crystal & symmetry & functional & average nearest-neighbor distance around Y (CN = 8) [Å] \\
\hline
Y2TaNbO8 & P2 & DFT-r2SCAN & 2.367 \\